Calculated properties

DFT (LDA) predicts that the Hf-Cr-Sn compound Hf₆CrSn₂ [P6̄2m, #189] (remark: doubtful: it includes the strain energy of another functional's geometry) has a formation energy per atom of -0.3 eV per atom.